Simulation summary

formula	symmetry	method	formation energy from the elements [eV atom⁻¹]
monoclinic HfTiNbTe6	Cm, monoclinic	BEEF-vdW	-0.60
fergusonite LaNbO4	-	HSE06	-3.27